{"compound": "Zr5N2", "space_group": "P-1", "system": "neutral Vac(N), supercell size: 28 atoms, chemical potential limit: N-rich", "method": "DFT-LDA", "remark": "doubtful: it includes the strain energy of another functional's geometry", "energy of formation [eV]": 4.9}
{"compound": "Ag2Cu7Al3", "space_group": "Imm2", "system": "neutral Vac(Cu) (site 2 of 4), 36 atoms per supercell, pure elements as reference", "method": "PET-OMat-S (machine-learned potential)", "energy of formation [eV]": 0.7}
{"compound": "NbMoCo8Al2", "space_group": "P3m1", "system": "neutral Vac(Al) (next to 3 Al, 12 Co and 1 Nb), 36 atoms per supercell, pure elements as reference", "method": "DFT (PBEsol)", "energy of formation [eV]": 2.8}
{"compound": "La2Ni4InGa3", "space_group": "P-4m2", "system": "neutral Ni-on-Ga antisite (4-fold site), 30-atom cell, from the pure elements", "method": "PET-OMat-S (machine-learned potential)", "energy of formation [eV]": 1.0}
{"compound": "Pd3Ni3Sn2", "space_group": "Pmmm", "system": "neutral Vac(Pd) (next to 6 Ni, 2 Pd and 4 Sn), 32 atoms per supercell, pure elements as reference", "method": "SevenNet-0 (machine-learned potential)", "energy of formation [eV]": 1.1}
{"compound": "La4Br5Cl", "space_group": "C2/m", "system": "neutral Br vacancy (site 2 of 3), 30-atom cell, from the pure elements", "method": "DFT (PBEsol)", "energy of formation [eV]": 4.1}
{"compound": "La2HfRh4Ge3", "space_group": "P-4m2", "system": "neutral Vac(Rh) (site 1 of 3), 30 atoms per supercell, pure elements as reference", "method": "r2SCAN meta-GGA", "energy of formation [eV]": 2.1}
{"compound": "Y2Zn3Ge", "space_group": "Fmmm", "system": "neutral Vac(Y) (next to 4 Ge and 8 Zn), 36 atoms per supercell, pure elements as reference", "method": "optPBE-vdW", "remark": "doubtful: it includes the strain energy of another functional's geometry", "energy of formation [eV]": 2.8}
{"compound": "La2NbO5", "space_group": "I4/m", "system": "neutral Vac(O) (next to 1 Nb), 32 atoms per supercell, pure elements as reference", "method": "N12", "remark": "doubtful: it includes the strain energy of another functional's geometry", "energy of formation [eV]": 4.5}
{"compound": "ordered In0.2Al0.8N", "space_group": "Imm2", "system": "neutral Vac(N) (next to 3 Al and 1 In), 50 atoms per supercell, pure elements as reference", "method": "r2SCAN meta-GGA", "energy of formation [eV]": 4.8}
{"compound": "Ba2SrIn2As4", "space_group": "P-1", "system": "neutral Vac(As) (3-fold site), 36 atoms per supercell, pure elements as reference", "method": "r2SCAN+SOC", "remark": "doubtful: it includes the strain energy of another functional's geometry", "energy of formation [eV]": 2.2}
{"compound": "Sr2Zn4Ga3Ge", "space_group": "C222", "system": "neutral Zn(Ga) (5-fold site), 30 atoms per supercell, pure elements as reference", "method": "r2SCAN meta-GGA", "energy of formation [eV]": 0.5}
{"compound": "Pd9Ni2Te", "space_group": "P4/mmm", "system": "neutral Vac(Pd) (site 4 of 4), 24 atoms per supercell, pure elements as reference", "method": "DFT (PBEsol)", "energy of formation [eV]": 0.9}
{"compound": "ZnAl2Se3Te", "space_group": "P1", "system": "neutral Vac(Al) (site 2 of 2), 35 atoms per supercell, pure elements as reference", "method": "WC", "remark": "doubtful: it includes the strain energy of another functional's geometry", "energy of formation [eV]": 4.4}
{"compound": "LaAg2Al3", "space_group": "P6/mmm", "system": "neutral Al(Ag), 36 atoms per supercell, pure elements as reference", "method": "HSE06 hybrid DFT", "remark": "doubtful: it includes the strain energy of another functional's geometry", "energy of formation [eV]": 0.6}
{"compound": "InGa2Al2N5", "space_group": "Imm2", "system": "neutral In-on-Ga antisite, 30-atom cell, from the pure elements", "method": "optB88-vdW", "remark": "doubtful: it includes the strain energy of another functional's geometry", "energy of formation [eV]": 1.7}